Na₂MnO₄ in Cmcm by r2SCAN+U -> shear modulus of elasticity 20 GPa, Young's modulus 52 GPa
W₃Be₄B₄ in I4/mmm by r2SCAN meta-GGA -> shear modulus of elasticity 186 GPa, Young's modulus 450 GPa
Cr₂MoO₆ in Pbcn by r2SCAN meta-GGA -> shear modulus of elasticity 69 GPa, Young's modulus 185 GPa
Cd2TeSe in Pmc21 by r2SCAN+rVV10 -> shear modulus of elasticity 13 GPa, Young's modulus 37 GPa
Nb₁₅Al₃Sn₂ in R32 by r2SCAN meta-GGA -> shear modulus of elasticity 34 GPa, Young's modulus 95 GPa
Ag₂HgGeTe₄ in I4̄ by r2SCAN+D4 -> shear modulus of elasticity 14 GPa, Young's modulus 38 GPa
Ti₃OsIr in C2/m by r2SCAN meta-GGA -> shear modulus of elasticity 107 GPa, Young's modulus 277 GPa
Fe₂GaO₄ in P4₁ by r2SCAN+U -> shear modulus of elasticity 75 GPa, Young's modulus 199 GPa